PBE+D3(BJ) gives BiSb3Se3Te3 (space group R3m, no. 160) (remark: doubtful: the gap is so narrow that the bands may be inverted) a hole effective mass (harmonic mean over directions) of 0.105 m0. PBEsol gives Ni6SbS2 (space group I4mm, no. 107) an E_f of -0.30 eV/atom. revPBE gives RhCu (space group P-6m2, no. 187) (-1% (0001) biaxial strain) a computed E_g of 0.00 eV. PBE predicts that Fe3Co2NiB2 (space group P21, no. 4) has a cell volume per atom of 9.6 Å^3/atom. PET-OMAD-S (machine-learned potential) predicts that HfTiVN3 (space group P3m1, no. 156) has a shear modulus (VRH average) of 140.7 GPa, a Hill-averaged Young's modulus of 357.6 GPa, a C11 of 427.3 GPa, a C12 of 146.1 GPa, a C13 of 199.1 GPa and a C33 of 397.2 GPa. PBE gives TiRh2CuAl8 (space group Cmmm, no. 65) (-1.5% axial strain in the [001] direction) a D(E) averaged from about 0.4 eV below to about 0.4 eV above E_F of 0.393 states/eV per atom, a total energy per atom referenced to zero strain of 2.530 meV/atom and a uniaxial tensile stress (negative in compression) of -2.870 GPa. LDA gives a nanosheet of NbReS3Se a computed E_g of 1.03 eV. PET-OMat-S (machine-learned potential) predicts that YIn2N3 (space group Immm, no. 71) (+0.8% (001) biaxial strain) has a total energy per atom referenced to zero strain of 1.859 meV/atom and a mean in-plane stress σ_∥ (positive = tensile) of 2.678 GPa. PBE predicts that ordered ZnS0.5Se0.5 (space group P3m1, no. 156) has an a-axis lattice constant of 3.948 Å, a length of lattice vector c of 12.94 Å, a crystal density of 4.597 g/cm^3, a ⟨d_NN⟩ of 2.398 Å, a minimum first-shell coordination distance d_min of Se of 2.447 Å and a longest Se bond length in the first coordination shell of 2.487 Å. HSE06@PBE gives ordered Ba0.5Sr0.5HfO3 (space group P4/mmm, no. 123) (+3% (001) biaxial strain) a computed E_g of 5.21 eV. PET-OMat-S (machine-learned potential) predicts that NaLiW2O4 (space group C2/m) (+3% uniaxial strain along [010]) has a total energy per atom referenced to zero strain of 1.755 meV/atom and a uniaxial tensile stress (negative in compression) of 1.167 GPa. PBEsol gives Al3BN4 (space group Pm) an electron effective mass of 0.39 m0.